## a-InGaZnO4 at a low density of 5.53 g/cm³, O atom (bonded to 2 Ga and 1 Zn; 3.05 Å from the defect) at interstitial H (charge -1; as a hydroxyl; nearest metals Zn at 2.5 Å, Zn at 2.5 Å, In at 2.6 Å, Ga at 2.7 Å and Ga at 2.9 Å)
LAK on r²SCAN geometries results
remark: such values missed their lab check; a learned potential made the glass; metals trap two of the electrons, and in HSE06 such forms are almost never as stable as charge +1
quadrupole coupling C_Q of ¹⁷O: 5.47 MHz

## amorphous phase of In-Ga-Zn-O with 3:1:2 cation stoichiometry, O atom (bonded to 3 In and 1 Zn; 3.07 Å from the defect) (the 2nd highest in coupling of 3 such) at interstitial H (charge -1; as a hydroxyl; nearest metals Zn at 2.3 Å, Zn at 2.5 Å, In at 2.6 Å, In at 2.6 Å and In at 2.9 Å)
HSE06 on r²SCAN geometries results
remark: such values missed their lab check; a learned potential made the glass; it may ionize in a larger cell; metals trap two of the electrons, and in HSE06 such forms are almost never as stable as charge +1
quadrupole coupling C_Q of ¹⁷O: 2.29 MHz

## amorphous phase of In-Ga-Zn-O with 5:1:3 cation stoichiometry, O atom (bonded to 1 In and 2 Ga; 2.95 Å from the defect) at an O vacancy (charge 0; the missing O was bonded to 2 In, 1 Ga and 1 Zn; nearest metals Ga at 1.8 Å, In at 2.1 Å, In at 2.1 Å, Zn at 2.5 Å and Ga at 3.5 Å)
HSE06 on r²SCAN geometries results
remark: such values missed their lab check; a learned potential made the glass
quadrupole coupling C_Q of ¹⁷O: 5.79 MHz

## amorphous Ga-Zn-O with Ga:Zn = 2:1, O atom (bonded to 3 Ga; 3.01 Å from the defect) at an O vacancy holding one H (charge +1; as H on metal; the missing O was bonded to 3 Ga; nearest metals Ga at 1.8 Å, Ga at 2.0 Å, Ga at 2.3 Å, Zn at 3.2 Å and Ga at 3.3 Å)
HSE06 on r²SCAN geometries results
remark: such values missed their lab check; a learned potential made the glass
quadrupole coupling C_Q of ¹⁷O: 6.63 MHz